Calculated properties

## tetragonal ordered GaSb0.5P0.5 (I-42d, no. 122)
r²SCAN+rVV10 results
volume: 23.9 Å³ per atom

## tetragonal SnMgCaS4 (P4_122, no. 91)
r²SCAN+rVV10 results
density: 3.18 g/cm³
energy above competing phases: 73 meV/atom
cohesive energy: 4.16 eV/atom

## monoclinic Zn17Rb12GeS24 (C2, no. 5)
r²SCAN results
formation energy: -1.11 eV per atom

## hexagonal ordered W0.5Mo1.5N3 (P6_3/mcm, no. 193), face: (0 0 1), rich: N
r²SCAN results
surface energy of the lowest termination of (001) at the N-rich limit: 2.25 J/m²